Computed values

gas-phase dissociative electron attachment e⁻ + Hf(SiMe3)(OMe)3 → Hf(SiMe3)(OMe)2 + OCH3⁻ by B2GP-PLYP-D3(BJ)//ωB97X-D3(BJ) (remark: not checked against measurements) => thermochemical threshold E_th(0 K) 4.10 eV
c-[CH(O)CH2CH2CHCHCH]* + O* → c-[CCHCH(O)CH2CH2CH]* + OH* on Ru(0001) by harmonic transition-state theory on RPBE//rev-vdW-DF2 => 200 °C forward rate constant per site at unit coverages, log10(k/s⁻¹) -3.3, 300 °C forward rate constant per site at unit coverages, log10(k/s⁻¹) -0.4, 400 °C forward rate constant per site at unit coverages, log10(k/s⁻¹) 1.7, log10 of the reverse rate constant in s⁻¹ at 300 °C, per site at unit coverages 5.3
sinoite (Si2ON2), F interstitial (F_i) by DD-RSH-CAM (remark: a lower state may be missing; the host's gap may be too wide; this method missed its lab check) => trap level E_t − E_v (+/-) 2.03 eV, trap depth E_c − E_t (+/-) 6.08 eV
TiN(111), with a full layer of O in the places of the next N, and H on one O in three, reaction O-H* + MoO2Cl2 → O-MoOCl2(OH)*, 0.93 nm² cell by r²SCAN+rVV10 (remark: not checked against measurements) => reaction energy from the separated reactants to the adsorbed products -1.49 eV
gas-phase ion-pair formation e⁻ + NHMe → CH2=NH⁺ + H⁻ + e⁻, parent molecule: methylaminyl radical by r²SCAN-D4//ωB97X-D3(BJ) (remark: not checked against measurements) => thermochemical threshold E_th(0 K) 10.46 eV
Hf0.5Zr0.5O2:Sc,Ta (12.5 and 12.5 cat%, respectively) in the monoclinic P21/c phase, fully relaxed, single Hf12Zr12Sc4Ta4O64 SQS by r²SCAN+rVV10 (remark: not checked against measurements) => isotropic aggregate bulk modulus, (K_V + K_R)/2 177 GPa, shear modulus (Voigt–Reuss–Hill average) 97 GPa
amorphous indium-zinc oxide (1:3 In:Zn), O atom (bonded to 3 In and 1 Zn; 2.77 Å from the defect) at interstitial H (charge +1; as a hydroxyl; nearest metals Zn at 2.4 Å, Zn at 2.5 Å, Zn at 2.5 Å, Zn at 2.5 Å and In at 2.6 Å) by r2SCAN (remark: such values missed their lab check; a learned potential made the glass) => ¹⁷O quadrupolar coupling constant C_Q -2.25 MHz, η_Q 0.38
BN (space group F-43m), interstitial N, charge -1 by r2SCAN => Bader effective charge of an individual N atom at a distance of 0.0 Å from the defect center -1.53 e, Bader effective charge of an individual N atom at a distance of 1.3 Å from the defect center -1.53 e, average partial charge from Bader analysis of 2 boron atoms 1.4 Å away from the defect center 2.21 e, average partial charge from Bader analysis of 2 boron atoms 2.2 Å away from the defect center 2.21 e, average partial charge from Bader analysis of 4 nitrogen atoms 2.3 Å away from the defect center -2.20 e, average partial charge from Bader analysis of 2 boron atoms 2.5 Å away from the defect center 2.19 e
decomposition of surface-bound CH3N to surface-bound CH3 and nitrogen adatom on Mo(110) by rev-vdW-DF2 (remark: this method missed its lab check) => intrinsic activation energy of the surface step, from the adsorbed reactant 1.56 eV
4H-SiC (space group P63mc), vacancy of Si next to interstitial H, 4H polytype, charge -1, spin 1, on the hexagonal site of Si, about C3v symmetry, nucleus: Si with 4 C at 1.83 to 1.90 Å, 1.83 Å from the atom with the most spin, mean of 3 alike by PBEsol on HSE06 geometries (remark: the isotropic part lacks core polarization) => isotropic part of the ²⁹Si hyperfine tensor 9.49 MHz, anisotropic HF interaction constant b for ²⁹Si (defined by A∥ = a + 2b) 0.04 MHz
one Li atom on a free-standing 1H-WSe2 monolayer with a top-bottom Se vacancy pair at the closest possible separation, at the first-order saddle point of the penetration path by r²SCAN+rVV10 (remark: the path crosses beside the opening) => deformation energy of the sheet 1.80 eV
amorphous In-Ga-Zn-O (In:Ga:Zn = 1:1:4), O atom (neighbours Zn at 1.89 Å (which has 3 O), Zn at 1.99 Å (4 O), In at 2.22 Å (4 O), In at 2.35 Å (6 O); 2.11 Å from the defect) at an O vacancy holding one H (charge 0; as H on metal; the missing O was bonded to 2 In and 2 Zn; nearest metals In at 1.9 Å, In at 2.2 Å, Zn at 2.3 Å, Zn at 2.5 Å and In at 3.5 Å) by r2SCAN (remark: a learned potential made the glass; it may ionize in a larger cell; this form is never the stable one in HSE06) => s-orbital spin population in the atom's PAW sphere 0.005 electrons, atomic p spin population (PAW sphere) 0.062 electrons
one Pt atom on free-standing graphene with a four-atom hole (one C and its three neighbours), where it lands, in a periodic sheet of 68 atoms by r²SCAN+rVV10 => work function on the side with the atom 4.51 eV
second transition state in the aqueous cleavage of the Si-Si bond of Si(SiH3)(OH)2-SiH3 (a cluster model of silicon) by HO2⁻ (keeping its O-O bond), 3 further explicit waters, etchant at 1 mol/L, associative path; at this point: Si-Si breaks and H transfer by ωB97M-V/SMD//B3LYP-D4 => Si-Si WBO (bond to leaving group) 0.15, net atomic charge of the silicon centre from intrinsic atomic orbitals 1.46 e, q_IAO(leaving Si) -0.28 e
sapphire (Al2O3), C–Mg defect pair (C_Al–Mg_Al), C1 geometry, q = 0 by HSE06 at r²SCAN's lattice => interatomic distance d_C–O from the defect C, averaged over 3 adjacent O atoms 1.289 angstrom
the reaction MoO(NH2)Cl4* → MoO(NH)Cl4* + H* on Mo/N-terminated β-Mo2N(001) by RPBE//rev-vdW-DF2 (remark: this method puts whole depositions too far uphill) => energy change of the surface reaction, each species adsorbed on its own 0.23 eV